Relaxed structures from a DFT study of these cases:
- C on O's site with added H near the interface of amorphous Al2O3 on amorphous InGa3Zn2O8
- C on O's site near the interface of amorphous Al2O3 on amorphous InGa3Zn2O8

They can include metastable forms and reference structures, such as a clean host or a free molecule. Learned potentials proposed many of the starting structures, and made any amorphous part.

A periodic cell (Al52CGa30In10O157Zn20, charge +4), relaxed in r2SCAN:
270
Lattice="11 0 0 0 11 0 0 0 25.3497" pbc="T T T"
Ga 8.288 3.836 0.2
O 7.759 9.362 0.231
O 0.237 9.89 0.292
In 2.446 3.89 0.436
Zn 7.267 0.26 0.621
Zn 3.56 0.699 0.696
O 5.548 7.171 0.72
Ga 9.507 9.112 0.891
Ga 5.494 5.2 0.955
Ga 3.413 7.297 0.991
O 8.851 5.425 1.118
O 5.753 3.17 1.217
O 3.638 5.439 1.176
In 10.879 6.185 1.16
O 1.475 7.705 1.19
O 8.951 2.8 1.603
O 0.344 1.001 1.728
O 2.96 2.295 1.716
Zn 10.892 2.874 1.659
Zn 1.441 9.624 1.868
O 3.17 10.371 2.05
O 8.934 10.517 2.144
O 6.194 0.34 2.27
O 0.704 4.505 2.279
O 9.779 7.773 2.277
Ga 6.028 2.111 2.647
Zn 8.206 6.412 2.686
O 5.998 5.488 2.791
O 3.916 7.866 2.772
Ga 10.265 0.377 3.067
Zn 8.66 3.747 3.195
O 7.191 7.988 3.17
Ga 5.566 7.244 3.338
Ga 2.811 1.976 3.48
In 7.281 9.998 3.474
O 0.324 9.803 3.56
Ga 3.861 9.995 3.664
O 4.637 2.561 3.911
O 0.908 6.776 3.916
Ga 10.6 8.056 3.896
O 7.283 2.509 3.957
Zn 4.779 4.606 3.952
Ga 1.202 4.865 4.003
O 10.041 1.794 4.255
O 8.762 5.287 4.256
Zn 2.771 7.158 4.27
O 1.712 2.989 4.507
O 2.883 0.475 4.576
O 3.076 5.232 4.63
O 5.447 9.822 4.595
O 8.604 10.666 4.979
Ga 8.356 1.528 5.143
O 2.997 8.9 5.08
Zn 1.447 10.128 5.054
O 5.171 7.098 5.218
Ga 5.533 2.499 5.573
O 9.997 8.078 5.62
Zn 10.908 2.818 5.745
O 5.967 4.281 5.686
O 0.517 4.757 5.769
Ga 4.668 8.741 5.985
O 6.684 1.183 6.091
In 8.047 4.945 6.176
O 8.882 2.857 6.447
In 2.481 4.013 6.381
Zn 10.862 6.457 6.489
Zn 2.594 0.903 6.682
Zn 5.047 5.776 6.659
In 9.115 9.571 6.714
O 4.061 2.367 6.786
O 1.077 10.611 6.831
O 1.261 2.463 7.229
O 1.376 7.444 7.209
O 4.413 10.422 7.179
Ga 6.229 10.885 7.275
O 7.113 9.261 7.364
O 9.436 5.696 7.514
O 3.519 5.175 7.793
O 6.685 5.792 7.765
O 4.559 7.885 7.766
Ga 1.056 9.107 7.842
O 9.295 0.205 8.028
Zn 2.786 6.941 8.325
In 8.627 2.116 8.409
Ga 4.508 2.072 8.609
O 10.335 8.966 8.63
O 6.104 1.126 8.681
In 6.508 7.709 8.844
Ga 4.182 9.443 8.784
Ga 1.187 2.589 9.089
O 2.402 9.338 9.099
O 2.847 1.472 9.173
Zn 9.773 4.841 9.168
Ga 6.459 4.726 9.3
O 10.389 2.918 9.473
O 5.005 3.553 9.522
O 7.972 3.765 9.542
Ga 3.675 4.835 9.807
Ga 9.85 10.688 9.779
O 1.94 4.072 9.915
O 5.651 9.505 9.89
O 8.106 7.146 9.999
Ga 9.818 7.767 9.987
O 5.382 6.044 10.069
Zn 2.398 10.942 10.214
O 10.708 6.21 10.256
O 2.905 6.696 10.272
Zn 6.592 0.269 10.381
O 0.5 0.4 10.401
O 8.444 0.943 10.351
O 9.73 9.308 11.106
In 1.372 5.598 11.313
In 8.924 2.635 11.535
O 3.306 9.999 11.595
Ga 4.351 6.702 11.693
Zn 7.746 6.377 11.767
O 5.629 1.042 11.874
O 3.497 4.987 11.949
Ga 0.541 0.64 12.248
O 8.263 4.559 12.17
O 10.899 3.398 12.275
O 6.003 7.213 12.31
Zn 4.965 10.298 12.398
C 0.809 2.534 12.633
O 9.816 0.867 12.751
Ga 2.274 9.084 12.788
O 0.559 8.308 13.035
Ga 9.744 9.052 12.955
O 3.411 7.659 13.088
O 8.454 7.744 13.133
O 0.604 5.678 13.248
Ga 6.114 1.985 13.331
O 5.904 3.782 13.539
O 1.525 10.698 13.48
O 7.95 2.269 13.633
Zn 4.067 4.286 13.601
O 1.391 2.886 13.702
Ga 6.736 8.154 13.711
Al 7.735 4.17 13.817
O 6.311 9.987 13.751
Al 0.026 4.262 14.055
Al 0.635 7.073 14.312
O 9.575 9.979 14.535
Ga 9.268 0.918 14.571
O 9.401 4.229 14.674
O 7.344 5.666 14.772
Al 3.687 7.525 14.942
O 5.39 1.402 14.995
O 4.133 5.719 15.009
O 3.269 9.371 15.067
O 5.671 7.623 15.157
Al 1.857 10.488 15.226
O 2.026 6.823 15.284
Al 6.305 10.892 15.306
O 3.195 3.434 15.401
O 10.275 7.236 15.381
O 10.483 2.037 15.644
O 0.837 4.312 15.678
Al 5.778 5.787 15.682
Al 8.706 6.435 15.706
Al 1.425 2.56 15.824
Al 2.525 5.144 15.817
O 7.903 0.414 15.864
O 2.201 1.018 15.925
Al 9.87 8.949 16.046
Al 4.68 2.698 16.107
O 8.177 8.161 16.093
O 0.581 9.636 16.087
Al 9.606 3.528 16.417
O 5.735 4.104 16.45
O 5.668 9.803 16.499
Al 6.54 8.213 16.805
Al 4.005 9.405 16.78
O 7.989 2.842 16.971
O 8.864 5.166 16.968
O 3.926 7.677 16.956
O 6.56 6.357 17.241
Al 7.205 4.405 17.427
Al 7.88 1.174 17.499
O 4.277 1.926 17.606
O 2.545 5.29 17.565
O 2.788 10.266 17.558
O 1.519 2.608 17.718
Al 1.077 9.631 17.816
Al 2.648 1.064 17.922
O 10.286 3.457 18.143
Al 2.805 6.967 18.135
O 10.145 9.114 18.1
O 6.483 0.575 18.348
O 1.367 7.965 18.256
O 9.361 0.82 18.402
Al 1.217 4.355 18.397
O 6.843 8.531 18.513
O 0.874 0.253 18.572
Al 10.891 1.823 18.574
O 0.105 5.718 18.559
Al 9.441 5.056 18.964
Al 7.231 6.822 18.99
Al 10.728 7.42 18.982
O 7.484 4.767 19.129
O 8.98 6.855 19.099
Al 5.117 1.537 19.197
Al 9.462 10.283 19.337
O 4.617 9.355 19.525
Al 6.345 9.988 19.536
O 3.355 0.96 19.647
O 3.458 6.769 19.735
O 5.949 2.876 20.133
O 1.92 4.245 20.072
O 5.944 6.434 20.145
O 7.992 10.21 20.23
O 0.478 1.93 20.251
Al 1.003 0.175 20.486
O 5.635 0.433 20.631
Al 6.124 4.672 20.559
Al 4.859 7.843 20.552
O 2.097 9.752 20.572
O 9.805 4.682 20.669
O 0.177 7.479 20.691
Al 3.782 10.487 20.661
Al 2.968 5.5 20.845
O 10.463 10.336 20.757
Al 1.343 3.031 21.26
O 6.253 8.771 21.338
O 4.376 4.582 21.416
Al 6.573 1.765 21.489
Al 1.724 8.157 21.524
Al 0.062 5.806 21.565
O 3.608 8.201 21.847
O 8.256 2.339 21.938
O 1.821 6.267 21.931
Al 7.648 9.628 21.874
O 7.189 4.854 22.037
Al 8.867 4.179 22.121
O 1.015 0.422 22.281
O 2.701 2.432 22.266
O 0.46 4.006 22.385
O 3.91 10.914 22.492
Al 10.637 10.188 22.588
Al 4.141 3.366 22.684
O 9.108 9.055 22.703
O 7.118 0.134 22.827
O 9.786 5.991 22.793
O 5.619 2.409 22.858
O 0.838 8.841 23.03
Al 2.493 0.809 23.059
Al 6.575 5.749 23.44
O 5.012 6.401 23.417
Al 8.508 1.435 23.473
Al 9.253 7.462 23.525
Al 4.204 7.911 23.456
Al 5.392 10.81 23.495
O 9.971 0.478 23.887
O 9.269 3.659 23.912
O 7.578 7.11 24.003
Al 0.033 3.958 24.053
O 5.428 9.124 24.054
O 4.038 3.443 24.452
O 2.129 0.515 24.726
O 2.919 8.058 24.656
Al 5.703 2.587 24.772
O 6.618 4.557 24.814
Al 1.077 8.398 24.768
O 7.515 1.929 24.875
O 5.183 0.802 24.958
O 0.91 5.171 24.97
O 10.27 7.718 24.969
Al 6.573 8.174 25.033
O 0.554 2.597 25.062
Al 0.407 0.745 25.225

A periodic cell (Al52CGa30In10O157Zn20), relaxed in r2SCAN:
270
Lattice="11 0 0 0 11 0 0 0 25.3497" pbc="T T T"
Ga 8.355 3.906 0.22
O 7.875 9.379 0.22
O 0.283 9.909 0.278
In 2.503 3.908 0.427
Zn 7.594 0.336 0.693
Zn 3.586 0.699 0.671
O 5.618 7.204 0.735
Ga 5.538 5.235 0.938
Ga 9.592 9.086 0.928
Ga 3.423 7.347 0.988
O 3.683 5.477 1.136
O 8.95 5.469 1.131
O 5.781 3.191 1.189
In 10.981 6.191 1.233
O 1.509 7.732 1.183
O 8.964 2.823 1.605
O 2.979 2.304 1.676
Zn 10.917 2.869 1.705
O 3.287 10.122 1.714
O 0.36 0.988 1.766
Zn 1.44 9.722 1.901
O 6.305 0.354 2.149
O 9.014 10.557 2.126
O 0.779 4.475 2.319
O 9.891 7.798 2.333
Ga 6.053 2.089 2.594
O 3.937 7.834 2.749
O 6.032 5.506 2.763
Zn 8.319 6.4 2.754
O 7.288 8.006 3.062
Ga 10.307 0.371 3.181
Ga 5.643 7.299 3.244
Zn 8.691 3.665 3.279
Ga 3.858 9.881 3.43
In 7.329 10.022 3.444
Ga 2.837 2.019 3.461
O 0.412 9.84 3.628
O 4.67 2.537 3.843
O 7.283 2.426 3.945
Zn 4.816 4.571 3.883
O 1.007 6.744 3.863
Ga 10.75 8.074 3.959
O 2.864 0.35 4.13
Ga 1.297 4.844 4.06
O 10.033 1.885 4.267
O 8.753 5.241 4.285
Zn 2.855 7.151 4.316
O 5.455 9.79 4.325
O 1.762 2.973 4.565
O 3.15 5.219 4.642
O 8.73 10.684 4.902
O 3.02 8.926 5.032
O 5.215 7.232 5.095
Ga 8.358 1.527 5.22
Zn 1.653 10.327 5.182
Ga 5.57 2.446 5.523
O 5.964 4.268 5.586
O 10.095 7.997 5.646
Zn 10.751 2.958 5.835
O 0.575 4.756 5.819
Ga 4.737 8.876 5.911
O 6.729 1.159 6.146
In 7.863 5.026 6.202
Zn 4.85 5.866 6.34
O 8.812 2.899 6.485
In 2.487 3.87 6.497
Zn 10.828 6.366 6.643
O 4.102 2.462 6.669
In 9.181 9.556 6.677
O 0.653 10.276 6.78
O 4.693 10.453 6.927
O 7.155 9.114 7.155
O 0.988 2.517 7.421
O 9.236 5.785 7.487
Ga 6.46 10.806 7.461
O 6.352 6.033 7.591
O 1.343 7.106 7.634
O 3.681 5.12 7.683
O 4.265 8.069 7.728
Zn 1.46 0.646 7.87
O 8.736 0.236 8.038
Ga 0.92 8.809 7.96
Ga 4.479 1.941 8.376
In 8.059 2.274 8.453
O 10.137 8.98 8.572
Ga 3.944 9.798 8.558
O 3.236 0.677 8.746
O 6.158 1.231 8.703
Zn 2.992 6.728 8.686
In 6.239 7.825 8.732
Ga 5.481 4.857 8.886
O 7.162 4.054 9.073
O 2.15 9.484 9.126
Ga 0.358 2.775 9.187
Zn 8.825 5.193 9.263
O 9.648 3.277 9.51
O 5.601 9.761 9.518
O 0.231 0.894 9.574
O 4.529 3.333 9.578
Ga 9.611 10.922 9.723
O 1.644 3.949 9.822
O 4.871 6.331 9.887
O 7.83 7.259 9.961
Ga 9.53 7.938 9.983
O 10.203 6.293 10.337
Zn 2.351 0.02 10.484
Zn 6.278 0.332 10.546
O 8.235 1.016 10.534
Ga 3.174 3.347 10.81
O 2.32 6.905 10.756
O 9.756 9.508 11.04
In 0.834 5.411 11.19
C 2.282 1.724 11.379
O 3.314 9.671 11.477
In 9.124 2.598 11.644
Zn 7.704 6.311 11.724
Ga 4.264 6.447 11.668
O 10.91 3.609 11.967
O 3.542 4.705 12.013
Ga 2.214 8.333 11.999
O 5.233 1.033 12.051
O 8.168 4.494 12.132
O 5.948 6.956 12.33
O 10.271 1.085 12.887
Ga 1.098 1.409 12.878
Ga 9.8 9.115 12.873
O 8.373 7.912 12.964
O 0.592 8.314 12.996
Zn 4.186 10.523 12.973
O 3.446 7.459 13.109
O 0.712 5.605 13.329
Ga 6.104 1.944 13.357
Ga 6.604 8.217 13.513
O 2.092 10.966 13.524
O 7.963 2.136 13.577
O 5.944 3.737 13.673
Al 0.052 4.025 13.691
O 6.125 10.018 13.746
Al 7.801 4.103 13.816
Zn 4.063 4.215 13.762
O 1.218 2.777 14.093
Al 0.714 7.043 14.288
O 9.667 10.021 14.469
Ga 9.415 0.962 14.597
O 9.523 4.022 14.586
O 7.48 5.617 14.781
Al 3.726 7.492 14.921
O 5.432 1.391 15.072
O 4.183 5.707 15.081
O 5.767 7.607 15.114
O 3.436 9.335 15.12
Al 2.036 10.474 15.188
O 10.316 7.275 15.299
Al 6.368 10.879 15.298
O 2.06 6.817 15.353
O 3.256 3.443 15.49
Al 5.871 5.778 15.639
Al 8.762 6.49 15.724
O 7.979 0.394 15.845
O 10.507 1.89 15.935
Al 1.433 2.514 15.855
Al 2.515 5.127 15.902
Al 9.966 8.981 15.96
O 0.7 9.637 16.038
O 2.286 0.971 16.058
O 0.825 4.279 16.105
O 8.282 8.215 16.102
Al 4.758 2.72 16.158
Al 9.85 3.583 16.395
O 5.829 4.118 16.485
O 5.764 9.809 16.533
Al 6.624 8.216 16.747
Al 4.106 9.373 16.799
O 8.128 2.868 16.943
O 9.01 5.185 16.926
O 4.064 7.654 17.013
O 6.711 6.374 17.185
Al 8.006 1.204 17.448
Al 7.352 4.407 17.373
O 2.674 5.299 17.642
O 2.915 10.213 17.647
O 4.357 1.95 17.654
O 1.592 2.542 17.812
Al 1.171 9.623 17.783
Al 2.727 1.041 17.931
O 10.242 9.114 18.092
O 10.348 3.468 18.228
Al 2.91 6.973 18.163
O 1.458 7.963 18.248
O 6.587 0.617 18.32
Al 1.225 4.343 18.267
O 9.407 0.804 18.457
Al 10.966 1.807 18.548
O 6.91 8.541 18.473
O 0.937 0.206 18.594
O 0.173 5.743 18.569
Al 7.311 6.835 18.941
Al 9.528 5.06 18.967
Al 10.811 7.436 18.964
O 7.575 4.78 19.09
O 9.054 6.872 19.098
Al 5.196 1.562 19.206
Al 9.523 10.251 19.339
Al 6.443 10.067 19.396
O 4.777 9.359 19.621
O 3.459 0.942 19.67
O 3.523 6.815 19.787
O 1.923 4.26 20.047
O 6.029 2.91 20.125
O 6.019 6.442 20.092
O 8.032 10.095 20.225
O 0.518 1.894 20.264
Al 1.048 0.152 20.482
Al 6.204 4.7 20.527
O 5.775 0.461 20.616
Al 4.966 7.838 20.627
O 2.168 9.744 20.585
O 9.855 4.711 20.687
O 0.255 7.495 20.682
Al 3.846 10.473 20.676
Al 2.996 5.488 20.804
O 10.504 10.32 20.773
Al 1.369 3.044 21.227
O 4.429 4.602 21.377
Al 6.639 1.812 21.478
Al 0.12 5.826 21.549
Al 1.801 8.152 21.533
O 6.317 8.608 21.58
O 1.88 6.256 21.931
O 3.667 8.223 21.883
Al 7.682 9.58 21.889
O 8.319 2.353 21.958
O 7.251 4.887 22.027
Al 8.933 4.212 22.142
O 2.749 2.452 22.238
O 1.079 0.397 22.277
O 0.495 3.991 22.397
O 3.985 10.937 22.482
Al 10.696 10.18 22.596
Al 4.19 3.397 22.657
O 9.167 9.062 22.721
O 7.176 0.117 22.838
O 5.688 2.467 22.835
O 9.857 6.036 22.785
Al 2.551 0.833 23.04
O 0.888 8.83 23.036
Al 6.641 5.781 23.439
O 5.066 6.4 23.431
Al 8.523 1.38 23.454
Al 4.285 7.926 23.479
Al 5.447 10.816 23.524
Al 9.316 7.481 23.555
O 10.014 0.485 23.879
O 9.309 3.755 23.931
O 7.642 7.125 24.037
Al 0.075 3.977 24.071
O 5.462 9.153 24.138
O 4.087 3.497 24.418
O 2.957 8.038 24.632
O 2.143 0.577 24.698
Al 5.746 2.604 24.758
O 6.688 4.59 24.816
Al 1.128 8.405 24.781
O 5.155 0.879 24.893
O 7.573 1.928 24.856
O 0.965 5.178 24.989
O 10.335 7.716 24.992
O 0.539 2.61 25.094
Al 6.653 8.212 25.071
Al 0.437 0.766 25.239

A periodic cell (Al52CGa30In10O157Zn20, charge +3, net moment 1 μB), relaxed in r2SCAN:
270
Lattice="11 0 0 0 11 0 0 0 25.3497" pbc="T T T"
Ga 8.278 3.894 0.217
O 7.802 9.361 0.198
O 0.244 9.884 0.27
In 2.465 3.888 0.43
O 5.522 7.151 0.587
Zn 7.409 0.281 0.665
Zn 3.551 0.683 0.717
Ga 9.534 9.101 0.894
Ga 5.495 5.213 0.958
Ga 3.44 7.323 0.974
O 3.641 5.447 1.145
O 8.894 5.471 1.062
O 5.762 3.195 1.188
In 10.948 6.19 1.23
O 1.506 7.712 1.168
O 8.985 2.827 1.55
O 0.351 0.982 1.726
O 2.943 2.291 1.7
Zn 10.92 2.856 1.667
O 3.275 10.13 1.802
Zn 1.442 9.655 1.865
O 8.946 10.536 2.129
O 6.239 0.354 2.246
O 0.739 4.46 2.302
O 9.822 7.797 2.283
Ga 6.028 2.12 2.618
Zn 8.232 6.445 2.647
O 5.993 5.526 2.779
O 3.946 7.805 2.765
O 7.198 8.02 3.049
Ga 10.28 0.368 3.096
Zn 8.712 3.756 3.17
Ga 5.601 7.279 3.41
Ga 2.798 2.001 3.479
Ga 3.874 9.891 3.503
In 7.294 10.014 3.506
O 0.37 9.831 3.554
O 0.891 6.725 3.831
O 4.623 2.586 3.854
O 7.312 2.559 3.862
Zn 4.75 4.624 3.908
Ga 10.655 8.079 3.915
Ga 1.201 4.824 4.047
O 10.045 1.846 4.216
O 8.752 5.322 4.188
Zn 2.746 7.122 4.243
O 2.923 0.373 4.261
O 5.432 9.715 4.489
O 1.714 2.933 4.61
O 3.049 5.21 4.601
O 2.959 8.866 5.015
O 8.657 10.706 4.988
Ga 8.332 1.575 5.075
Zn 1.544 10.248 5.055
O 5.198 7.136 5.242
Ga 5.426 2.491 5.542
O 10.151 8.161 5.643
O 5.908 4.266 5.654
Zn 10.853 2.829 5.801
O 0.489 4.737 5.81
O 6.618 1.165 5.916
Ga 4.572 8.765 5.992
In 7.917 5.01 6.075
O 8.813 2.893 6.389
In 2.429 4.007 6.481
Zn 4.917 5.796 6.583
Zn 10.902 6.492 6.567
O 3.986 2.326 6.771
In 9.237 9.66 6.784
O 1.121 10.505 6.863
O 4.467 10.465 7.025
Ga 6.28 10.861 7.141
Zn 2.457 0.865 7.19
O 9.273 5.859 7.332
O 7.203 9.307 7.331
O 1.504 7.231 7.415
O 1.191 2.444 7.466
O 3.539 5.152 7.732
O 6.523 5.897 7.733
O 4.426 8.055 7.824
Ga 1.122 8.936 7.852
O 9.348 0.351 8.2
In 8.326 2.207 8.326
O 10.35 8.852 8.426
O 6.33 1.188 8.541
Ga 4.653 2.007 8.488
Zn 2.971 6.768 8.661
In 6.389 7.849 8.801
Ga 4.053 9.763 8.757
O 3.379 0.821 9.101
Zn 9.229 5.184 9.069
Ga 0.674 2.606 9.228
Ga 5.981 4.896 9.21
O 2.305 9.376 9.215
O 9.975 3.241 9.337
O 7.577 3.955 9.474
O 4.831 3.462 9.556
O 5.572 9.675 9.825
O 8.055 7.33 9.928
Ga 9.79 7.926 9.902
Ga 9.777 0.024 9.989
O 5.151 6.342 9.999
O 10.46 6.236 10.217
O 1.859 3.626 10.258
Zn 6.56 0.223 10.353
O 0.475 1.052 10.436
Zn 2.117 10.936 10.39
O 8.303 1.096 10.573
O 2.446 6.927 10.721
Ga 3.585 3.373 10.911
O 9.979 9.47 10.982
In 8.687 3.101 11.232
In 1.042 5.362 11.178
Ga 4.42 6.536 11.713
Zn 7.837 6.626 11.746
O 5.554 1.44 11.851
O 2.764 9.987 11.89
C 4.246 1.766 11.967
Ga 2.162 8.288 12.024
O 10.578 3.362 12.093
O 3.678 4.801 12.059
O 8.127 4.793 12.236
Ga 0.327 1.668 12.338
O 6.054 7.102 12.398
O 3.587 1.216 12.845
O 10.225 0.376 12.937
Ga 9.915 9.387 12.932
O 8.427 8.174 12.97
O 0.562 8.289 13.035
O 3.533 7.531 13.061
O 0.634 5.525 13.206
Zn 4.127 10.169 13.244
Ga 6.334 1.854 13.588
O 8.135 2.091 13.589
Ga 6.689 8.305 13.621
O 6.053 3.657 13.705
O 1.143 2.491 13.769
Al 0.038 3.978 13.839
Zn 4.222 4.233 13.781
O 6.064 10.1 13.82
Al 7.81 4.199 13.856
Al 0.639 6.963 14.233
Ga 9.34 0.789 14.664
O 9.446 4.104 14.663
O 9.591 9.904 14.728
O 3.335 9.344 14.831
O 7.419 5.644 14.856
Al 3.705 7.546 14.958
O 5.405 1.376 15.144
O 4.177 5.726 15.089
O 2.037 6.77 15.238
O 5.77 7.64 15.178
O 10.315 7.137 15.348
O 3.241 3.386 15.359
Al 6.201 10.818 15.471
Al 1.388 2.408 15.594
O 0.835 4.186 15.59
Al 5.831 5.799 15.711
Al 2.188 10.228 15.734
O 10.445 1.871 15.826
Al 2.475 5.067 15.76
Al 8.775 6.373 15.772
O 7.832 0.334 15.906
O 2.253 0.925 15.918
Al 9.966 8.825 16.066
Al 4.684 2.704 16.174
O 8.304 8.068 16.243
O 0.685 9.467 16.193
Al 9.666 3.46 16.395
O 5.745 4.096 16.509
O 5.623 9.701 16.662
Al 6.64 8.168 16.796
O 8.02 2.783 16.987
O 8.909 5.092 17.006
O 3.887 7.645 17.032
O 6.59 6.332 17.284
Al 7.244 4.332 17.43
Al 7.899 1.114 17.51
O 2.511 5.181 17.522
O 2.828 10.152 17.469
O 4.287 1.907 17.662
O 1.523 2.522 17.686
Al 4.27 9.222 17.671
Al 2.649 1.056 17.903
Al 1.051 9.509 17.953
Al 2.776 6.812 18.13
O 10.327 3.414 18.157
O 10.202 9.037 18.22
O 6.506 0.512 18.396
O 9.383 0.75 18.415
Al 1.183 4.25 18.354
O 1.404 7.868 18.379
Al 10.927 1.752 18.492
O 6.842 8.479 18.55
O 0.926 0.182 18.559
O 0.122 5.667 18.579
Al 9.463 4.984 18.961
Al 7.245 6.752 18.998
Al 10.722 7.345 19.049
O 7.5 4.676 19.14
O 8.984 6.78 19.137
Al 5.13 1.468 19.231
O 4.592 9.276 19.425
Al 9.482 10.248 19.383
O 3.353 0.846 19.63
Al 6.411 9.929 19.606
O 3.51 6.68 19.722
O 1.916 4.19 20.047
O 0.49 1.885 20.207
O 5.995 2.752 20.186
O 5.983 6.346 20.164
O 8.026 10.206 20.294
Al 1.028 0.154 20.478
O 2.092 9.699 20.534
O 5.575 0.307 20.63
Al 6.155 4.565 20.555
Al 4.889 7.706 20.589
O 9.835 4.639 20.678
Al 3.787 10.416 20.727
Al 2.981 5.415 20.821
O 0.146 7.426 20.758
O 10.498 10.306 20.778
Al 1.34 2.983 21.236
O 6.257 8.755 21.23
O 4.393 4.494 21.364
Al 1.713 8.128 21.528
Al 6.611 1.618 21.563
Al 0.09 5.748 21.592
O 3.636 8.268 21.794
O 8.288 2.306 21.941
O 1.87 6.242 21.907
Al 7.63 9.602 21.927
O 7.208 4.812 22.034
Al 8.868 4.148 22.091
O 2.713 2.401 22.237
O 1.036 0.409 22.265
O 0.507 3.982 22.39
O 3.891 10.891 22.524
Al 10.644 10.188 22.602
Al 4.16 3.317 22.663
O 9.115 9.039 22.722
O 7.017 0.095 22.768
O 9.806 5.916 22.839
O 5.631 2.367 22.863
O 0.85 8.833 23.024
Al 2.491 0.811 23.071
O 5.037 6.427 23.182
Al 6.579 5.755 23.4
Al 4.219 7.914 23.423
Al 9.284 7.431 23.537
Al 5.374 10.816 23.535
Al 8.707 1.69 23.566
O 10.015 0.516 23.898
O 9.294 3.545 23.891
O 7.583 7.119 23.954
O 5.453 9.11 24.013
Al 0.06 3.968 24.06
O 4.05 3.453 24.421
O 2.925 8.014 24.6
O 2.127 0.522 24.725
Al 5.703 2.564 24.769
O 6.637 4.59 24.788
Al 1.092 8.383 24.768
O 7.52 1.924 24.873
O 5.153 0.816 24.968
O 0.918 5.176 24.984
O 10.301 7.696 24.966
Al 6.605 8.189 25.016
O 0.571 2.599 25.057
Al 0.424 0.742 25.24
